Simulation summary

At the r²SCAN+rVV10 level, a bilayer of α-In2Se3-type In2S3 (fourfold side up) on α-In2Se3-type In2S3 (fourfold side down) midway between AbBcA BaCcB and AbBcA CbAaC stacking (at -2% biaxial strain, sites lettered from the bottom, anions in capitals) (remark: not checked against measurements; a layer's own planes slip at some shifts, so it may keep its form only by symmetry) shows a total energy relative to the AbBcA BaCcB stacking of 18.19 meV per unit cell and an interlayer spacing d (between the facing atomic planes) of 3.152 Å.